Computed values

| Crystal | Symmetry | Theory | Remark | Result |
|---|---|---|---|---|
| rhombohedral SrThP2 | R-3m | r²SCAN+rVV10 | - | decomposition energy ΔE_d (compound minus competing phases) -101 meV per atom |
| trigonal MgZr3Tc8 | P3m1 | r2SCAN | - | decomposition energy ΔE_d (compound minus competing phases) 10 meV per atom; density of states at the Fermi level 0.93 per eV per atom |
| CaGa2O4 | P21/m | r2SCAN | - | decomposition energy ΔE_d (compound minus competing phases) 15 meV per atom |
| hexagonal WTeSe | P63mc | r²SCAN+rVV10 | with spin-orbit coupling | decomposition energy ΔE_d (compound minus competing phases) 51 meV per atom |
| tetragonal Ti4O5 | I4/m | r²SCAN+U | - | decomposition energy ΔE_d (compound minus competing phases) 14 meV per atom |
| tetragonal AuAlTe2 | I-42d | r2SCAN | - | decomposition energy ΔE_d (compound minus competing phases) 43 meV per atom |
| monoclinic CdZn2Sb3 | P21/c | r2SCAN | - | decomposition energy ΔE_d (compound minus competing phases) 13 meV per atom |
| monoclinic K2Ba2Bi2WTeO12 | P2/m | r2SCAN | with spin-orbit coupling | decomposition energy ΔE_d (compound minus competing phases) 35 meV per atom |